Computed values

Within LDA, Si₂S₃ (space group R3̄m) (remark: without LO-TO splitting) is found to have a maximum zone-center phonon frequency (no LO-TO splitting) of 495 cm^-1. Cs2KMoBrF5 (space group I4mm) (+3% biaxial strain in the (001) plane) was studied in HSE06, where its unit-cell edge length a equals 6.905 angstrom, its unit-cell parameter c equals 10.58 angstrom, its crystal density equals 3.789 g/cm³, its mean nearest-neighbour distance equals 2.371 angstrom, its min. Cs–1NN distance equals 3.046 angstrom and its distance from cesium to the furthest atom in its first coordination sphere equals 3.046 angstrom. half-Heusler DyPtSb was studied in PBEsol, where its calculated band gap equals 0.0 eV. Sc2InAl3N6 (space group P-3m1) (-0.8% biaxial strain in the (0001) plane) was studied in PBEsol, where its energy difference ΔE with respect to the unstrained lattice equals 2.335 meV/atom and its average in-plane stress (tensile positive) equals -4.515 GPa. ordered Sc₀.₄In₀.₆N (space group Imm2) was studied in vdW-DF-cx, where its average electron effective mass equals 0.26 m0. Within r²SCAN+D4, AgInSe2 (space group R-3m) (+1.5% biaxial strain in the (11-20) plane, other dimensions held) is found to have a N(E) within ~0.2 eV of EF of 0.200 states/eV per atom, a Fermi velocity averaged over the Fermi surface of 3.324 10⁵ m/s, an energy difference ΔE with respect to the unstrained lattice of 4.589 meV/atom and an average in-plane stress (tensile positive) of 2.096 GPa. K₂CdSiO₄ (space group I4̄) was studied in HSE06, where its calculated Eg^dir equals 4.813 eV. BaZnGa₃ (space group I4̄m2) was studied in r²SCAN, where its N(E) within ~0.2 eV of EF equals 0.332 states/eV per atom.